formula & space group & system & functional & theoretical band gap E$_g$ [eV] \\
\hline
rhombohedral ordered Mg$_{0.5}$Zn$_{0.5}$Se & R3m & (0001) biaxial strain, ε = -3.6% & r2SCAN & 2.32 \\